Computed values

## In0.5Ga0.5As(110) + 11.0 Cl/nm² (adsorbed on the bare surface), removal of one surface atom as GaCl3(g), cell area 1.46 nm²
RPBE//r2SCAN+rVV10 results
remark: not checked against measurements; a rebuilt layer, which a real surface needn't reach; an upper bound; the alloy is an ordered stand-in
ΔE_removal at the most favorable site found, with any ligands drawn from the surface: 0.44 eV

## F-adsorbed Ag(100) (θ = 24.1 F/nm², initially adsorbate-free surface), removal of one surface atom as Ag(g), cell area 1.33 nm²
rev-vdW-DF2//r2SCAN+rVV10 results
remark: not checked against measurements; a rebuilt layer, which a real surface needn't reach; an upper bound
ΔE_removal at the most favorable site found, with any ligands drawn from the surface: 3.15 eV

## HBr-adsorbed rutile GeO2(110) (surface density 3.7 HBr nm⁻², no preadsorbed species), removal of one surface atom as GeBr4(g), cell area 1.07 nm²
r2SCAN+rVV10 results
remark: not checked against measurements; an upper bound; sensitive to the slab's thickness
ΔE_removal at the most favorable site found, with any ligands drawn from the surface: 4.87 eV

## initially bare InP(110), after adsorbing 5.4 Br per nm², removal of one surface atom as PBr3(g), 1.47 nm² cell
rev-vdW-DF2//r2SCAN+rVV10 results
remark: not checked against measurements; a rebuilt layer, which a real surface needn't reach; an upper bound
ΔE_removal at the most favorable site found, with any ligands drawn from the surface: 3.67 eV

## initially bare Au(100), after adsorbing 11.9 H per nm², removal of one surface atom as AuH(g), 1.34 nm² cell
rev-vdW-DF2//r2SCAN+rVV10 results
remark: not checked against measurements; an upper bound
ΔE_removal at the most favorable site found, with any ligands drawn from the surface: 2.51 eV

## β-Si3N4(0001) with 6.0 F and 6.0 NH per nm², after adsorbing 4.0 HF per nm², removal of one surface atom as SiF4(g), 1.50 nm² cell
RPBE//r2SCAN+rVV10 results
remark: not checked against measurements; a rebuilt layer, which a real surface needn't reach; an upper bound
ΔE_removal at the most favorable site found, with any ligands drawn from the surface: 2.40 eV

## N-adsorbed Mo(211) (θ = 8.3 N/nm², initially adsorbate-free surface), removal of one surface atom as Mo(g), cell area 0.97 nm²
RPBE//r2SCAN+rVV10 results
remark: not checked against measurements; a rebuilt layer, which a real surface needn't reach; an upper bound; r2SCAN+rVV10's magnetism here may be an artefact
ΔE_removal at the most favorable site found, with any ligands drawn from the surface: 6.11 eV

## initially bare diamond(100), with symmetric dimers (2×1), after adsorbing 1.0 HF per nm², removal of one surface atom as CF(g), cell area 1.01 nm²
RPBE//r2SCAN+rVV10 results
remark: not checked against measurements; an upper bound; its electronic state is in doubt; r2SCAN+rVV10's magnetism here may be an artefact
ΔE_removal at the most favorable site found, with any ligands drawn from the surface: 7.74 eV

## clean p(2×2)-reconstructed Ge(100) surface with asymmetric (buckled) dimers after uptake of 7.8 I atoms/nm², removal of one surface atom as GeI4(g), cell area 1.28 nm²
rev-vdW-DF2//r2SCAN+rVV10 results
remark: not checked against measurements; a rebuilt layer, which a real surface needn't reach; an upper bound
ΔE_removal at the most favorable site found, with any ligands drawn from the surface: 1.75 eV

## fluorinated (111) facet of bixbyite-structured Y2O3 carrying 3.1 bridging fluorine atoms per square nanometer, after taking up 0.5 HF per square nanometer, removal of one surface atom as YF3(g), cell area 1.94 nm²
rev-vdW-DF2//r2SCAN+rVV10 results
remark: not checked against measurements; an upper bound
ΔE_removal at the most favorable site found, with any ligands drawn from the surface: 7.66 eV

## initially bare Si0.5Ge0.5(100), with buckled dimers (p(2×2)), after adsorbing 8.2 H per nm², removal of one surface atom as GeH4(g), 1.23 nm² cell
rev-vdW-DF2//r2SCAN+rVV10 results
remark: not checked against measurements; a rebuilt layer, which a real surface needn't reach; an upper bound; its electronic state is in doubt; one random arrangement of the alloy
ΔE_removal at the most favorable site found, with any ligands drawn from the surface: 3.97 eV

## HCl/anatase-TiO2(101) (coverage 7.8 nm⁻², clean starting surface), removal of one surface atom as TiCl4(g), cell area 1.16 nm²
RPBE//r2SCAN+rVV10 results
remark: not checked against measurements; a rebuilt layer, which a real surface needn't reach; an upper bound
ΔE_removal at the most favorable site found, with any ligands drawn from the surface: 0.15 eV

## initially bare Pd(111), after adsorbing 11.4 O per nm², removal of one surface atom as Pd(g), 0.79 nm² cell
r2SCAN+rVV10 results
remark: not checked against measurements; a rebuilt layer, which a real surface needn't reach; an upper bound; its electronic state is in doubt; r2SCAN+rVV10's magnetism here may be an artefact
ΔE_removal at the most favorable site found, with any ligands drawn from the surface: 4.95 eV

## rearranged form of bare monoclinic ZrO2(001), after replacing 5.6 O per nm² by 2 F each, removal of one surface atom as ZrF4(g), 1.07 nm² cell
HSE06//r2SCAN+rVV10 results
remark: not checked against measurements; an upper bound
ΔE_removal at the most favorable site found, with any ligands drawn from the surface: 3.38 eV

## hydroxylated MgO(111) with 9.8 of its 13.1 bridging OH groups per nm² replaced by F, removal of one surface atom as MgF2(g), cell area 0.92 nm²
rev-vdW-DF2//r2SCAN+rVV10 results
remark: not checked against measurements; an upper bound
ΔE_removal at the most favorable site found, with any ligands drawn from the surface: 6.19 eV

## initially bare amorphous InGaZnO4, after adsorbing 7.7 HCl per nm², removal of one surface atom as ZnCl2(g), 1.16 nm² cell
HSE06//r2SCAN+rVV10 results
remark: not checked against measurements; a rebuilt layer, which a real surface needn't reach; an upper bound; one patch of a glass that a learned potential made
ΔE_removal at the most favorable site found, with any ligands drawn from the surface: 1.39 eV

## H-capped 4H-SiC(0001) with 9.2 H per nm² swapped for I (one H on every top Si before exchange), removal of one surface atom as SiI4(g), cell area 0.98 nm²
r2SCAN+rVV10 results
remark: not checked against measurements; a rebuilt layer, which a real surface needn't reach; an upper bound; on the hexagonally stacked one of this polytype's two terraces
ΔE_removal at the most favorable site found, with any ligands drawn from the surface: 0.98 eV

## initially bare Al(100), after adsorbing 6.3 N per nm², removal of one surface atom as Al(g), 1.27 nm² cell
r2SCAN+rVV10 results
remark: not checked against measurements; a rebuilt layer, which a real surface needn't reach; an upper bound
ΔE_removal at the most favorable site found, with any ligands drawn from the surface: 3.97 eV

## cubic TaN(100) + 20.8 H/nm² (adsorbed on the bare surface), removal of one surface atom as Ta(g), cell area 0.77 nm²
r2SCAN+rVV10 results
remark: not checked against measurements; a rebuilt layer, which a real surface needn't reach; an upper bound; r2SCAN+rVV10's magnetism here may be an artefact; the slab may be too thin; the starting surface has a lower form
ΔE_removal at the most favorable site found, with any ligands drawn from the surface: 10.96 eV

## initially bare α-Al2O3(1-102) with 1.6 × 10¹⁴ O atoms/cm² each replaced by 2 Br, removal of one surface atom as AlBr3(g), cell area 1.22 nm²
r2SCAN+rVV10 results
remark: not checked against measurements; a rebuilt layer, which a real surface needn't reach; an upper bound
ΔE_removal at the most favorable site found, with any ligands drawn from the surface: 4.51 eV

## initially bare (100) surface of ZrN after N→O exchange of 4.8 per nm², removal of one surface atom as Zr(g), cell area 0.84 nm²
RPBE//r2SCAN+rVV10 results
remark: not checked against measurements; an upper bound
ΔE_removal at the most favorable site found, with any ligands drawn from the surface: 6.60 eV

## reconstructed SrO-terminated tetragonal SrTiO3(001) after hydroxylation, with bridging OH on two Sr and lattice OH, carrying 6.6 adsorbed HF per nm², removal of one surface atom as H2O(g), cell area 1.21 nm²
RPBE//r2SCAN+rVV10 results
remark: not checked against measurements; a rebuilt layer, which a real surface needn't reach; an upper bound
ΔE_removal at the most favorable site found, with any ligands drawn from the surface: 0.27 eV

## F/CoSi2(111) (Si-Co-Si trilayer termination) at 3.6 F nm⁻², from the clean surface, removal of one surface atom as SiF4(g), cell area 1.10 nm²
RPBE//r2SCAN+rVV10 results
remark: not checked against measurements; an upper bound
ΔE_removal at the most favorable site found, with any ligands drawn from the surface: 0.39 eV

## GaN(0001) with 0.75 ML F (relative to top-layer Ga) and 1.9 HF nm⁻² adsorbed, removal of one surface atom as GaF3(g), cell area 1.05 nm²
rev-vdW-DF2//r2SCAN+rVV10 results
remark: not checked against measurements; a rebuilt layer, which a real surface needn't reach; an upper bound; the polar slab has an unscreened field
ΔE_removal at the most favorable site found, with any ligands drawn from the surface: 4.43 eV